{"compound": "Fm3̄m Pt(100)/Aem2 Bi₂TeO₅(100) interface", "method": "r2SCAN+rVV10 with HSE06 band edges", "remark": "this method failed a lab check: a barrier's change between two metals on one substrate", "φBn [eV]": 1.48, "φBp [eV]": 1.61}
{"compound": "Fm3̄m Pt(110)/Cmcm Sr₂Ta₂O₇(010) junction", "method": "r2SCAN+rVV10", "remark": "this method failed a lab check: work of separation", "work of separation (WoS) [J/m²]": 1.40}
{"compound": "Si₁₋ₓGeₓ (x = 0.375)/Si₁₋ₓGeₓ (x = 0.5) heterojunction on Ge(001)", "method": "HSE06 + SOC", "ΔEc (Si₀.₅Ge₀.₅ relative to Si₀.₆₂₅Ge₀.₃₇₅) [eV]": 0.122, "ΔEv (Si₀.₆₂₅Ge₀.₃₇₅ relative to Si₀.₅Ge₀.₅) [eV]": -0.0567, "calculated band gap of Si₀.₆₂₅Ge₀.₃₇₅ [eV]": 0.602, "calculated band gap of Si₀.₅Ge₀.₅ [eV]": 0.668}
{"compound": "R3̄m YOF(0001)/Fm3̄m GeTe(111) junction", "method": "r2SCAN+rVV10", "work of separation (WoS) [J/m²]": 0.209, "shortest film–substrate distance [Å]": 2.80, "interfacial dipole energy [eV]": -0.0918}
{"compound": "Y₄NiGe₈", "space_group": "Pmm2", "method": "r²SCAN", "volume per atom [Å^3/atom]": 20}
{"compound": "HfS2 on PtTeS", "method": "HSE06 with r2SCAN's spin-orbit shift", "calculated band gap of PtTeS [eV]": 1.23, "calculated band gap of HfS₂ [eV]": 2.01}
{"compound": "I4/mmm In(101)/P6/mmm NbB₂(101̄1) junction, lattice match 2", "method": "r2SCAN+rVV10", "work of separation (WoS) [J/m²]": 1.66, "shortest film–substrate distance [Å]": 2.43, "work function of In minus that of NbB₂ [eV]": -0.421}
{"compound": "Fm3̄m Pt(100)/R3̄m CuRhO₂(011̄2) junction", "method": "r2SCAN+rVV10", "shortest film–substrate distance [Å]": 2.10, "interfacial dipole energy [eV]": 1.04}
{"compound": "P-3m1 Pr2O3(0001) on P63/mmc WSe2(0001)", "method": "r2SCAN+rVV10", "work of separation (WoS) [J/m²]": 0.358, "shortest film–substrate distance [Å]": 3.17, "interfacial dipole energy [eV]": 0.0154}
{"compound": "TiS₂ contact to monolayer α-In₂Se₃ (tetrahedral In down)", "method": "r2SCAN+rVV10", "unrelaxed work of adhesion [J/m²]": 0.244, "vertical distance between the monolayer and the surface [Å]": 3.32, "work function Φ of the contact [eV]": 5.92, "change in vacuum level upon adsorption of the 2D material [eV]": 0.729}
{"compound": "Fm3̄m Al(110)/P6₃/mcm Hf₅Si₃(101̄0) junction", "method": "r2SCAN+rVV10", "work of separation (WoS) [J/m²]": 3.44, "shortest film–substrate distance [Å]": 2.51, "work function of Al minus that of Hf₅Si₃ [eV]": 0.213}
{"compound": "Pnma Co₂Si(001)/P3₂21 SiO₂(101̄0) junction", "method": "r2SCAN+rVV10", "shortest film–substrate distance [Å]": 1.72}